| compound | symmetry | system | theory | remark | result |
|---|---|---|---|---|---|
| the reaction SiI2CH2CHCH2* → CH2CHCH2* + SiI2* on Co/Si-terminated CoSi2(110) | - | - | optB88-vdW//rev-vdW-DF2 | not checked against measurements; an adsorbate has partly split | energy of reaction with all species adsorbed separately 0.52 eV |
| beta-silicon carbide | - | cobalt replacing silicon (Co_Si), total magnetic moment 4 μB for q = -1 and 3 μB for q = -2 | DD-r2SCAN + one-dimensional multiphonon theory with HSE06 coupling | the spin is unsure; other routes probably dominate; such values missed their lab check badly, and real capture can be far faster | electron trapping cross-section at 300 K, direct multiphonon mechanism, trap charge -1 before capture 3.1e-23 cm² |
| decomposition of adsorbed MoO₂Br₂ to adsorbed MoO₂Br and adsorbed Br on silicon-terminated tetragonal MoSi₂(112) with 16.9 extra silicon atoms preadsorbed per square nanometer | - | in-plane cell area 1.24 nm² | optB88-vdW//rev-vdW-DF2 | the same calculation in rev-vdW-DF2 missed its lab check on clean surfaces' barriers; the layer has a lower arrangement that the search missed; the surface itself rearranges; counts from the reactant's rearranged layer; the top may be too high, as its layer is in a higher form than the reactant's | E_TS relative to the gas-phase reactant -2.53 eV; transition-state energy relative to that on the clean surface, both referenced to the gas phase 0.41 eV |
| Cu in place of Si at the coincidence heterointerface of tetragonal WSi₂(110) and Si-terminated zinc-blende (3C) SiC(111) | - | areal solute density 1/0.71 nm⁻², commensurate 4:9 surface cells, θ = 0.2°, ε(SiC) = -1.7%, -2.5% | DFT-r2SCAN | this method missed its lab check; an idealized interface, with no sites tried inside the SiC; includes a transfer of charge that parted faces wouldn't have | Rice-Wang change in work of separation per solute atom, solute on the SiC fracture surface (negative if embrittling) 0.50 eV; areal change in work of separation caused by the solute (negative if embrittling), solute on the SiC fracture surface 0.11 J m⁻² |
| reaction AlH3(N(CH3)3)* → AlH2(N(CH3)3)* + H* on Al-terminated θ-CuAl2(001) precovered with 2.2 hfac per nm² | - | 1.83 nm² cell, hfac: hexafluoroacetylacetonate | RPBE//rev-vdW-DF2 | the surface itself rearranges; the layer rearranges into a lower form than its reference; the layer has a lower arrangement that the search missed; counts from the reactant's rearranged layer; the top may be too high, as its layer is in a higher form than the reactant's; the search may have missed a lower arrangement of the layer | intrinsic activation energy of the surface step, from the adsorbed reactant 0.42 eV |
| the gas-phase dissociative ionization e⁻ + NbEtF4 → NbF4⁺ + C2H5 + 2 e⁻ | - | - | CCSD(T)//ωB97X-D3(BJ) | not checked against measurements | minimum energy thermochemically required for the reaction at 0 K 10.48 eV |
| C | Fd-3m | Rh on C's site, charge +1, atom: C with 3 C at 1.50 to 1.51 Å and 1 Rh at 1.82 Å, 1.8 Å from the defect | HSE06 ΔSCF on r2SCAN geometries | such values missed their lab check; one k-point can split like atoms by about 0.3 eV | C 1s core-level shift relative to the perfect crystal 0.32 eV |
| amorphous InGaO_x (In/Ga = 3/1) | - | O atom (bonded to 2 In and 2 Ga at 1.85 to 2.44 Å), defect-free, melt-quenched sample 8 | r2SCAN with semicore states | such values missed their lab check; a learned potential made the glass | C_Q (e²qQ/h) of ¹⁷O 2.85 MHz |
| the aqueous oxidation of the Ge-Ge bond of Ge(OGeH3)3-GeH3 (a cluster model of germanium under its native oxide) by H2O2 | - | 3 further explicit waters, etchant at 1 mol/L, multistep oxidation | ωB97M-V/SMD//B3LYP-D4 | this method missed its lab check; ωB97M-V's barriers for Ge and SiGe are far above those from measured etch rates | effective activation Gibbs energy at 25 °C (maximum rise above the lowest preceding minimum, reactants included) 121.9 kJ mol⁻¹; log10 of the reaction rate per bond in 1/s from the Eyring equation at 25 °C with 1 M etchant -8.6; log_10 of the per-bond second-order Eyring rate constant (M⁻¹ s⁻¹) at 25 °C in the dilute limit -8.6 |
| gas-phase dissociative electron attachment e⁻ + LaCl2(OEt) → LaCl(OEt) + Cl⁻ | - | - | B2GP-PLYP-D3(BJ)//ωB97X-D3(BJ) | not checked against measurements | minimum energy thermochemically required for the reaction at 0 K 1.73 eV |
| sinoite (disilicon dinitride oxide) | - | boron–fluorine defect pair (B_Si–F_O), charge -1, spin 1/2, about C1 symmetry, nucleus: B with 3 N at 1.47 to 1.49 Å, part of the defect, 3.5 Å from the atom with the most spin | r2SCAN on HSE06 geometries | this charge is never the stable one; in a test radical the isotropic part was over 25% off the all-electron value | isotropic ¹¹B hyperfine coupling constant -0.16 MHz; ¹¹B anisotropic hyperfine constant b (A∥ = a + 2b) 0.95 MHz |
| amorphous GaZnO_x (Ga/Zn = 2/1) | - | Zn atom (bonded to 4 O; 2.96 Å from the defect) at interstitial H (charge -1; as H on metal; nearest metals Ga at 1.6 Å, Zn at 2.5 Å, Zn at 3.0 Å, Zn at 3.1 Å and Zn at 3.2 Å) | HSE06 on r2SCAN geometries | such values missed their lab check; a learned potential made the glass; usually not the lowest form at this charge | zinc-67 quadrupolar coupling C_Q 23.6 MHz |
| amorphous GaZnO_x (Ga/Zn = 5/1) | - | O atom (bonded to 3 Ga; 3.37 Å from the defect) at interstitial H (charge -1; as H on metal; nearest metals Ga at 1.5 Å, Ga at 2.7 Å, Ga at 2.8 Å, Ga at 3.2 Å and Zn at 3.4 Å) | DFT-r2SCAN | not checked against measurements; a learned potential made the glass; usually not the lowest form at this charge; without the cell's charged background, about 0.2 eV higher per unit of positive charge; with the core hole its sign may differ | initial-state chemical shift of the O 1s binding energy from its mean in the defect-free film 0.45 eV; defect-induced initial-state shift in the O 1s binding energy of the same atom 0.08 eV |
| the aqueous cleavage of the Si-H bond of SiH3-H by acid hydrolysis with H3O⁺ | - | 3 further explicit waters, etchant at 1 mol/L, direct path with no adduct | ωB97M-V/SMD//B3LYP-D4 | this method missed its lab check; probably too high, as the hydronium must stay beside the bond | gas-phase electronic energy term in the Gibbs free energy barrier ΔG‡ at 25 °C 67.7 kJ mol⁻¹; implicit solvation contribution to the free energy barrier at 25 °C 8.2 kJ mol⁻¹; zero-point component ΔE_ZPE of the Gibbs activation energy at 25 °C 8.2 kJ mol⁻¹; thermal enthalpy part of the Gibbs energy barrier at 25 °C -5.7 kJ mol⁻¹; entropic contribution (−TΔS‡) to the Gibbs free energy of activation at 25 °C 52.4 kJ mol⁻¹ |
| reaction Ti(CH3)2Cp2* → Ti(CH3)Cp2* + CH3* on N/Ti-terminated TiN(100) | - | - | harmonic transition-state theory on RPBE//rev-vdW-DF2 | the barrier may be too low, as DFT didn't follow the whole path | lg(k_rev/s⁻¹) at 300 °C, site-normalised, unit coverages 13.1; common logarithm of the reaction probability per molecule striking the surface from the gas at 300 °C -12.0 |
| beta-Ga$_2$O$_3$ | #12 | substitutional Tc impurity at the Ga site, charge +1, spin 3/2, on the Ga site with 6 O at a mean 2.00 Å, about Cs symmetry, nucleus: Ga with 6 O at 1.92 to 2.13 Å, 3.1 Å from the atom with the most spin, mean of 2 alike | DFT-HSE06 | - | ⁶⁹Ga quadrupolar coupling constant C_Q 11.6 MHz; EFG asymmetry (V_xx − V_yy)/V_zz 0.44; net spin within the atom's Voronoi cell 0.008 electrons; s-orbital spin population in the atom's PAW sphere 0.006 electrons; p-projected spin magnetization within the atom's PAW sphere 0.003 electrons; d-orbital spin population in the atom's PAW sphere 0.001 electrons |